Crystal	Case	Theory	Remark	Ti 2p3/2 XPS peak position on a Fermi-referenced binding-energy scale calibrated with one measured line [eV]
pristine TiN (100) facet	surface Ti atom (bonded to 5 N, and to C of the adsorbate; level with the adsorbate-free surface's top heavy atom) beside intact adsorbed CO, surface concentration Γ = 0.86 nm⁻²	PBEsol ΔSCF on r2SCAN+rVV10 geometries	its lab check passed, but had no case like this; its calibration, in a metal, may not carry over	454.61